At the r²SCAN level, Nb₄Pt [R3̄m, #166] shows a mean density of states in a window of roughly ±0.4 eV centred on E_F of 0.975 states/eV per atom. According to LDA, Mg2CrMoN4 [P-6m2] (1 + 1 superlattice) has a mean density of states in a window of roughly ±0.4 eV centred on E_F of 0.095 states/eV per atom. At the AM05 level, HgSnSe [Cmme] shows a mean density of states in a window of roughly ±0.4 eV centred on E_F of 0.163 states/eV per atom. At the PBEsol level, TaPd3 [Pmmn] shows a mean density of states in a window of roughly ±0.4 eV centred on E_F of 0.519 states/eV per atom. At the r²SCAN level, cobalt monosilicide [Pmmn, #59] shows a mean density of states in a window of roughly ±0.4 eV centred on E_F of 0.482 states/eV per atom, a spin polarization around the Fermi energy of -7.10 % and a largest atomic spin magnetic moment of 0.625 μ_B. According to HSE06, TiV₃ [P4/nmm, #129] has a mean density of states in a window of roughly ±0.4 eV centred on E_F of 1.183 states/eV per atom. According to v2-sregTM, MgCu2SnTe4 [P-42m] has a mean density of states in a window of roughly ±0.4 eV centred on E_F of 0.220 states/eV per atom. At the r²SCAN level, Hf2Ta2InGa [P2/c] (2 + 2 superlattice) shows a mean density of states in a window of roughly ±0.4 eV centred on E_F of 0.620 states/eV per atom. At the r²SCAN level, HfTiPd6 [P4/mmm] (2 + 2 superlattice) shows a mean density of states in a window of roughly ±0.4 eV centred on E_F of 0.616 states/eV per atom. At the r2SCAN+rVV10 level, Ta₂Rh₂Cu₂Ni₃Pt₃ [R3m, #160] (1/1 superlattice) shows a mean density of states in a window of roughly ±0.4 eV centred on E_F of 0.951 states/eV per atom. According to LAK, PdAuNiSn₂ [P3m1, #156] has a mean density of states in a window of roughly ±0.4 eV centred on E_F of 0.350 states/eV per atom. At the WC level, ordered BaMg₂Zn₀.₅Cd₀.₅Au [P4mm, #99] (1/1 superlattice) shows a mean density of states in a window of roughly ±0.4 eV centred on E_F of 0.643 states/eV per atom. At the r²SCAN level, CrRu₂ZnGa [P4/mmm, #123] (1/1 superlattice) shows a mean density of states in a window of roughly ±0.4 eV centred on E_F of 0.546 states/eV per atom, a spin polarization around the Fermi energy of 48.97 % and a largest atomic spin magnetic moment of 2.228 μ_B. According to rMS-RPBEl, HfTiRhAu₃ [P4mm, #99] (2/2 superlattice) has a mean density of states in a window of roughly ±0.4 eV centred on E_F of 0.515 states/eV per atom. According to HSE06, Sc₂RuCu [Fm3̄m, #225] has a mean density of states in a window of roughly ±0.4 eV centred on E_F of 0.449 states/eV per atom. According to vdW-DF2, Cd₂HfAlPd₄ [P4/mmm, #123] (1/1 superlattice) has a mean density of states in a window of roughly ±0.4 eV centred on E_F of 0.469 states/eV per atom. According to r2SCAN+D3(BJ)-ATM, Au2InSn [P-6m2] (1 + 1 superlattice) has a mean density of states in a window of roughly ±0.4 eV centred on E_F of 0.306 states/eV per atom. At the r²SCAN level, Ba8PbGeP2 [P4/mmm] (1 + 1 superlattice) shows a mean density of states in a window of roughly ±0.4 eV centred on E_F of 0.530 states/eV per atom. According to HSE06, Mg₄Ru₂CuAg [P4/mmm, #123] (3/3 superlattice) has a mean density of states in a window of roughly ±0.4 eV centred on E_F of 0.328 states/eV per atom. According to MS-PBEl, Co₃Al [Fm3̄m, #225] has a mean density of states in a window of roughly ±0.4 eV centred on E_F of 0.838 states/eV per atom, a spin polarization around the Fermi energy of -59.56 % and a largest atomic spin magnetic moment of 1.930 μ_B. At the r²SCAN level, Zr₂Co₂Pd [Immm, #71] shows a mean density of states in a window of roughly ±0.4 eV centred on E_F of 0.863 states/eV per atom. According to r²SCAN, Fe₄Pt₆CoNi [P4/mmm, #123] (1/1 superlattice) has a mean density of states in a window of roughly ±0.4 eV centred on E_F of 0.736 states/eV per atom, a spin polarization around the Fermi energy of -58.79 % and a largest atomic spin magnetic moment of 3.279 μ_B. According to r²SCAN, Mg₂Rh₂Ga₃ [C2/m, #12] has a mean density of states in a window of roughly ±0.4 eV centred on E_F of 0.327 states/eV per atom. At the LDA level, TaSeS [R3m, #160] (1/1 superlattice) shows a mean density of states in a window of roughly ±0.4 eV centred on E_F of 0.646 states/eV per atom.